{"formula": "HfZrAuAg", "sg": "P4mm", "case": "(110) surface, 4.9 Å film", "xc": "r2SCAN", "density of states within about 0.2 eV of the Fermi energy [states/eV per atom]": 0.953}
{"formula": "Hf6GaSb2(10-10)", "sg": "P-62m", "case": "6.5 Å film", "xc": "r²SCAN+D3(BJ)-ATM", "density of states within about 0.2 eV of the Fermi energy [states/eV per atom]": 1.070}
{"formula": "WRh(100)", "sg": "Pmma", "case": "13.2 Å film", "xc": "LDA", "density of states within about 0.2 eV of the Fermi energy [states/eV per atom]": 0.758}
{"formula": "WMoSiGe3(010)", "sg": "Cm", "case": "9.8 Å film", "xc": "WC", "density of states within about 0.2 eV of the Fermi energy [states/eV per atom]": 0.560}
{"formula": "VSn2(100)", "sg": "I4/mcm", "case": "10.0 Å film", "xc": "HSE06", "density of states within about 0.2 eV of the Fermi energy [states/eV per atom]": 0.624}
{"formula": "NbMo4(110)", "sg": "I4/m", "case": "15.0 Å film", "xc": "PBEsol", "density of states within about 0.2 eV of the Fermi energy [states/eV per atom]": 0.638}
{"formula": "TaSn(001)", "sg": "P213", "case": "8.1 Å film", "xc": "HSE03", "density of states within about 0.2 eV of the Fermi energy [states/eV per atom]": 0.429}
{"formula": "TiNb2CN2", "sg": "I4/mmm", "case": "(110) surface, 6.5 Å film", "xc": "PBEsol", "density of states within about 0.2 eV of the Fermi energy [states/eV per atom]": 0.476}
{"formula": "PtNi2Cu5(100)", "sg": "I4/mmm", "case": "5.4 Å film", "xc": "PBEsol", "density of states within about 0.2 eV of the Fermi energy [states/eV per atom]": 1.054, "spin polarization ratio near the Fermi energy [%]": -59.38, "maximum local spin moment [Bohr magnetons]": 0.439}
{"formula": "Zr2CuZn6", "case": "film, in (0001) orientation,, about 11 Å thick (on the ordered crystal's own axes)", "xc": "PBEsol", "density of states within about 0.2 eV of the Fermi energy [states/eV per atom]": 0.881}
{"formula": "Be2Ru(10-10)", "sg": "P63/mmc", "case": "11.2 Å film", "xc": "PBEsol", "density of states within about 0.2 eV of the Fermi energy [states/eV per atom]": 0.696}
{"formula": "V3Ni2", "sg": "I4/mmm", "case": "(110) surface, 7.0 Å film", "xc": "PBEsol", "density of states within about 0.2 eV of the Fermi energy [states/eV per atom]": 1.486}